DFT results

[r2SCAN meta-GGA] amorphous InGaZnO4, In atom (bonded to 4 O; 3.73 Å from the defect) at an O vacancy (charge 0; the missing O was bonded to 2 In and 1 Ga; nearest metals Ga at 1.7 Å, In at 1.9 Å, In at 2.7 Å, In at 3.5 Å and In at 3.6 Å) (remark: not checked against measurements; a learned potential made the glass; with the core hole its sign may differ): initial-state In 1s core-level binding energy shift relative to the In average in the defect-free film = 0.59 eV, initial-state chemical shift of the In 1s XPS binding energy from the same atom's defect-free value = -0.01 eV